Crystal, Symmetry, System, Functional, Remark, Result
In₇GaP₇Sb, Cm, -, r2SCAN, -, computed energy of the lowest unoccupied state relative to the highest occupied state 0.179 eV
MgGeAs₂, I4̄2d, "substitutional Co on the Ge site (Co_Ge), 1 out of 10", HSE06, -, computed energy of the lowest unoccupied state relative to the highest occupied state 0.000 eV
CdZn₃Se₄, Amm2, "substitutional Sb on the Se site (Sb_Se) (next to 2 Cd and 2 Zn), 1 out of 16", HSE06, -, computed energy of the lowest unoccupied state relative to the highest occupied state 0.598 eV; total spin magnetic moment of the cell 1 Bohr magnetons; maximum local spin moment 0.263 Bohr magnetons
β-Y₂Si₂O₇, -, "substitutional Cr on the Si site (Cr_Si), doped with 10% chromium", TASK, -, computed energy of the lowest unoccupied state relative to the highest occupied state 1.912 eV
TaP, I41md, "Mn substituting for Ta, 10% Mn", r2SCAN, "doubtful: the moment doesn't fit the electron count, so bands are partly filled on this k-mesh", computed energy of the lowest unoccupied state relative to the highest occupied state 0.000 eV
In₂Ga₂AsSb₃, Amm2, -, SCAN+rVV10, -, computed energy of the lowest unoccupied state relative to the highest occupied state 0.000 eV
La₇Rh₃, P6₃mc, -, HSE06, -, computed energy of the lowest unoccupied state relative to the highest occupied state 0.000 eV
Ta₂Ir₂AlSb, Fdd2, "neutral Sb self-interstitial (Sbᵢ), 24 atoms per supercell", HSE06, -, computed energy of the lowest unoccupied state relative to the highest occupied state 0.000 eV